Formula & Case & Functional & Remark & Most favorable ΔE_r among the sites examined, with reactants and products both at infinite separation [eV] \\
\hline
clean amorphous InGaZnO4 surface & etch step *Ga + *OH + HBr(g) → *Ga-Br + H2O(g) (HBr turning OH into H2O, with its Br going to Ga; once the site has reacted with 1 HBr), A = 1.16 nm² per surface cell & HSE06-D3(BJ)//r2SCAN+rVV10 & not checked against measurements; one patch of a glass that a learned potential made; other bonds change too & -1.02 \\